Calculated properties

At the DFT (r2SCAN) level, the Ni-Cu-In compound Ni2CuIn in I4/mmm, No. 139 shows a mean atomic volume of 13.0 Å^3/atom.